crystal; system; functional; remark; ¹⁷O quadrupole coupling constant (C_Q) [MHz]; EFG asymmetry parameter η
amorphous InGaZnO4; "O atom (of a hydroxyl; neighbours In at 2.15 Å (which has 6 O), Zn at 2.25 Å (5 O), In at 2.31 Å (6 O); H at 0.975 Å; 0.97 Å from the defect) at interstitial H (charge -1; as a hydroxyl; nearest metals Ga at 2.7 Å, In at 2.8 Å, In at 2.8 Å, Zn at 2.9 Å and In at 2.9 Å)"; HSE06 on r2SCAN geometries; "such values missed their lab check; a learned potential made the glass; it may ionize in a larger cell; metals trap two of the electrons, and in HSE06 such forms are almost never as stable as charge +1"; -5.75; 0.53